[GGA-PBEsol] low-cristobalite SiO2(101) (single-silanol coverage: 4.9 nm⁻²), band of the Si-O stretch of OH bonded to Si (mixed with the motion of the slab's own bonds; bend of OH bonded to Si; 3 modes per cell) at the reacting site after the step Hf-O-H* + HfCl4 → Hf-O-HfCl3* + HCl (earlier: HfCl4 binds at O-H and loses Cl as HCl, then H2O replaces the grafted group's Cl with OH, releasing HCl (three times)), 1.6 nm² cell (remark: not checked against measurements; the product may have lower forms; rough, from few k-points): infrared intensity (per cell, summed over both in-plane directions) = 130 km/mol
[rev-vdW-DF2] OH/H-terminated Ge(100)-(2×1) (one of each per dimer, all OH on the same side of the dimer row), band of the Ge-H stretch of GeH bonded to three Ge (one mode per cell) at the reacting site after the step O-H* + MoO2Cl2 → O-MoO2Cl* + HCl, 1.3 nm² cell (remark: not checked against measurements; the product may have lower forms): infrared intensity (per cell, field normal to the surface) = 2.4 km/mol
[rev-vdW-DF2] AlN(10-10), with one NH2 on each top Al and one H on each top N, band of the symmetric N-C stretch of CH3 bonded to N (mixed with the rock of CH3 bonded to N; 3 modes per cell) at the reacting site after the step N-H* + Hf(NMe2)4 → N-Hf(NMe2)3* + HNMe2, 0.9 nm² cell (remark: not checked against measurements; the product may have lower forms): infrared intensity (per cell, field normal to the surface) = 70 km/mol
[r2SCAN+rVV10] pristine α-Al2O3(0001), band of the Si-O stretch of O bonded to three Al and Si (mixed with the skeletal bend at Al bonded to six O; symmetric Al-O stretch of O bonded to three Al and Si; one mode per cell) at the reacting site after the step SiMe3(NMe2) → SiMe3* + NMe2*, 1.4 nm² cell (remark: not checked against measurements; the product may have lower forms; less sure, as it couples to atoms that were held): infrared intensity (per cell, field normal to the surface) = 150 km/mol
[rev-vdW-DF2] amorphous Si3N4 surface carrying 4.3 × 10¹⁴ NH2/cm² and 4.3 × 10¹⁴ NH/cm², band of the Si-N stretch of NH2 bonded to Si (mixed with the motion of the slab's own bonds; wag of NH2 bonded to Si; 6 modes per cell), 1.2 nm² cell (remark: not checked against measurements; one small patch, and a learned potential made the glass): infrared intensity (per cell, field normal to the surface) = 130 km/mol
[r2SCAN+rVV10] clean Si(111)-2×2 with adatoms, band of the Si-Cl stretch of Cl bonded to Si (2 modes per cell) at the reacting site after the step SiH2Cl2(g) → SiH2Cl* + Cl* (at an adatom and the nearest rest atom (bare Si and bare Si)), 1.5 nm² cell (remark: not checked against measurements; this method's intensities are noisy on Si and Ge, and weak ones by twofold or more; the product may have lower forms): infrared intensity (per cell, field normal to the surface) = 74 km/mol
[rev-vdW-DF2] fluorinated β-Ga2O3(010), with 2.9 terminal F and 8.7 bridging F per nm², band of the Ga-F stretch of F bonded to Ga (4 modes per cell), 1.4 nm² cell (remark: not checked against measurements): infrared intensity (per cell, field normal to the surface) = 120 km/mol
[GGA-PBEsol] clean Si0.75Ge0.25(001)-2×1, band of the antisymmetric stretch of H bonded to two Si (one mode per cell) at the reacting site after the step Si2H6(g) → Si2H5* + H* (at the two atoms of one dimer (bare Si and bare Si)), 2.4 nm² cell (remark: not checked against measurements; the product may have lower forms; rough, from few k-points): infrared intensity (per cell, summed over both in-plane directions) = 800 km/mol
[r2SCAN+rVV10] a-HfO2 with 6.7 surface OH sites per nm², band of the O-H stretch of OH bonded to Hf (one mode per cell), 1.2 nm² cell (remark: not checked against measurements; one small patch, and a learned potential made the glass): infrared intensity (per cell, field normal to the surface) = 5.1 km/mol